Computed values

## PbCsCO3F in No. 187, Sn_Pb, 1-in-6 replacement
r²SCAN results
a-axis lattice constant: 5.408 Å
c lattice constant: 4.971 Å
relative change in mean atomic volume: -0.488 %

## Ta3SrO6 in No. 160, Ba_Sr, 1-in-5 replacement
r²SCAN results
a-axis lattice constant: 12.16 Å
c lattice constant: 2.827 Å
average nearest-neighbor distance at the 8-coordinate dopant site: 2.703 Å
relative change in mean atomic volume: 0.499 %

## Fe7GaAl4 in P-3m1, Sn substituting for Al (next to 1 Al, 10 Fe and 3 Ga), 1 in 12
PBEsol results
a-axis lattice constant: 4.059 Å
c lattice constant: 10.19 Å
average nearest-neighbor distance at the 14-coordinate dopant site: 2.719 Å
relative change in mean atomic volume: 1.841 %

## RuCaO4 in No. 141
HSE06 results
a-axis lattice constant: 7.393 Å
c lattice constant: 6.525 Å

## Ba6PtNi in P-31c, Pd substituting for Pt, 1 in 4
r²SCAN results
a-axis lattice constant: 7.807 Å
c lattice constant: 14.91 Å
average nearest-neighbor distance at the 6-coordinate dopant site: 3.195 Å
relative change in mean atomic volume: 0.242 %

## BiNa2Rb in No. 59
HSE06 results
a-axis lattice constant: 5.496 Å
unit-cell parameter b: 7.293 Å

## Cu5Rh in No. 65
r²SCAN results
a-axis lattice constant: 3.693 Å
unit-cell parameter b: 10.68 Å
c lattice constant: 3.623 Å

## NiCoHf2 in No. 123, Ti_Hf, 1-in-16 replacement
r²SCAN results
a-axis lattice constant: 4.443 Å
c lattice constant: 3.120 Å
average nearest-neighbor distance at the 8-coordinate dopant site: 2.598 Å
relative change in mean atomic volume: -0.931 %